Task: estimate the PBE0@PBE result for monoclinic SnGe₅N₈ in #6.
Answer: computed minimum direct band gap 3.708 eV

Q: What does SCAN give for hexagonal Cu₃PAs in #187?
A: The density of electronic states g(E) within roughly 0.2 eV on either side of the Fermi level is 0.740 states/eV per atom.